Calculated properties

* Fe5PtPdNi3 in Amm2, (010) surface plane, 7.2-Å-thick slab: SOGGA (remark: doubtful: it includes the strain energy of another functional's geometry) surface energy σ 2.7 J m-2
* Sc2IrCo in Fm-3m, (110) surface plane, 4.4-Å-thick slab: PBEsol+SOC (remark: doubtful: it includes the strain energy of another functional's geometry) surface energy σ 1.8 J m-2
* MgTiAu4 in Cmmm, (010) surface plane, 4.3-Å-thick slab: MS-PBEl (remark: doubtful: it includes the strain energy of another functional's geometry) surface energy σ 1.5 J m-2
* Sc2GaSn3 in I4_1/amd, (001) surface plane, 15.1-Å-thick slab: r2SCAN+D3(BJ) surface energy σ 1.1 J m-2
* Be3ZnCd2Se3Te3 in P31m, (10-10) surface, 6.1 Å film: PBEsol+D3(BJ) (remark: doubtful: it includes the strain energy of another functional's geometry) surface energy σ 0.7 J m-2
* InGa2N2As in Imm2, (010) surface plane, 5.4-Å-thick slab: r²SCAN surface energy σ 1.0 J m-2
* Nb2RuAl3 in P6_3/mmc, (10-10) surface plane, 4.5-Å-thick slab: optB88-vdW (remark: doubtful: it includes the strain energy of another functional's geometry) surface energy σ 2.0 J m-2
* Cu2Sn3 in P63/mmc, (0001) surface, 12.6 Å film: BEEF-vdW surface energy σ 0.6 J m-2